Simulation summary

crystal  case  functional  avg. d(Nb–O_ligand) [Å]  average Nb–O(oxo) bond length [Å]  mean Nb–O(hydroxo) distance [Å]  mean Nb–O(H2O) bond length [Å]  number of H-bonds donated by the solute to the outer waters  count of accepted hydrogen bonds from outer-sphere water
[NbO(NO3)(OH)2(H2O)2] in water  octahedral, singlet, ligand bound by 1 O; ligand, in any protonation state: nitrate  B3LYP-D4/C-PCM with 12 explicit outer waters  2.382  1.746  1.903  2.215  5  3